Calculated properties

InAlPAs [R3m]
functional: r2SCAN+D3(BJ)-ATM
calculated maximum bandgap in the neighbourhood of the Fermi energy: 1.291 eV
calculated energy separation between the highest filled and lowest empty states: 1.291 eV

ordered Sr1.5Ca0.5ScRuO6 [R3, #146]
functional: GGA-PBE
D_calc: 5.092 g/cm3
avg. NN distance rNN: 2.086 Å
lattice parameter a: 5.686 Å
lattice constant c: 27.50 Å
average distance from Sr to its 12 nearest neighbors: 2.845 Å
average distance from Ca to its 12 nearest neighbors: 2.836 Å